Simulation summary

Calculations on an atomically thin sheet of Ga2SeS [R3m, no. 160] (layer count 1) with LDA (remark: doubtful) yield a VBM depth below vacuum of 6.2 eV.